When a C atom (in C9H23HfN3; bonded to 3 H and N; C-N 1.45 Å; one of 2 alike) of the adsorbed product of the step O-Hf(NEtMe)3* + H → O-Hf(NEtMe)2(NMeCHMe)* + H2 (earlier: Hf(NEtMe)4 binds at O-H and loses NEtMe as HNEtMe) on α-cristobalite SiO2(101) surface with 4.9 single silanol groups per nm² (0.61 nm⁻² coverage) is calculated with PBEsol ΔSCF on r2SCAN+rVV10 geometries (remark: not checked against measurements; the product may have lower forms), the C 1s binding energy shift vs. C bound to 3 H and N in gaseous TEMAH is -0.14 eV.